Computed values

Formula	Space group	Case	Theory	Remark	Substitution energy [eV]
Ag₂SSe₂Sn	Cm	Hg dopant on an Ag site (Hg_Ag), 1 out of 12	N12	doubtful: it includes the strain energy of another functional's geometry	0.3
S₃Se₂Sn₃Te	P1	Sb dopant on a Te site (Sb_Te), 1 out of 4	PET-OMat-S+D3(BJ) (machine-learned potential)	-	0.4
intermetallic SrAgAl₆	P4/mmm	Cu dopant on an Ag site (Cu_Ag), 1 out of 4	HSE	-	-0.4
TiPt2Ga	Pmmn	Ge substituting for Ga, 1 in 8	mBEEF	doubtful: it includes the strain energy of another functional's geometry	0.7
intermetallic CoAgCu₅	P1	Pd dopant on a Cu site (Pd_Cu) (next to 1 Ag, 1 Co and 10 Cu), 1 out of 20	SevenNet-0 (machine-learned potential)	-	-0.5
TiO2-II	Pbcn	As substituting for Ti, 1 in 8	optB88-vdW	doubtful: it includes the strain energy of another functional's geometry	8.0
intermetallic TaW₆Mo	P4/mmm	Nb dopant on a Ta site (Nb_Ta), 1 out of 4	r2SCAN+SOC	-	0.2
AsHgP	R3m	Sb dopant on a P site (Sb_P), 1 out of 16	HSE	doubtful: it includes the strain energy of another functional's geometry	0.9
intermetallic MnNi₆Ga	P4/mmm	Fe dopant on a Ni site (Fe_Ni) (next to 4 Mn and 8 Ni), 1 out of 24	r²SCAN	-	0.4
intermetallic ZrPt₂Ag	I4/mmm	Ir dopant on a Pt site (Ir_Pt), 1 out of 16	HSE	-	0.7
C₅N₃Zr₈	R3̄m	O dopant on a N site (O_N), 1 out of 6	GGA-PBEsol	-	-1.8
rubidium mercury tin telluride (Rb₂HgSnTe₄)	I4̄2m	Sr dopant on a Rb site (Sr_Rb), 1 out of 8	SevenNet-l3i5+D3(BJ) (machine-learned potential)	-	-1.2
tantalum boride (Ta₃B₄)	Immm	Nb dopant on a Ta site (Nb_Ta) (12-fold site), 1 out of 15	MACE-MPA-0 (machine-learned potential)	-	-0.1
MgCo6P4	P-6m2	C substituting for P (9-fold site), 1 in 12	r²SCAN	-	3.1
silver tin telluride (Ag₂SnTe₃)	Fdd2	Cl dopant on a Te site (Cl_Te) (site 1 of 3), 1 out of 12	PET-OMat-S (machine-learned potential)	-	-0.7
hafnium triselenide	P2₁/m	Y dopant on a Hf site (Y_Hf), 1 out of 8	MACE-MPA-0+D3(BJ) (machine-learned potential)	-	-0.4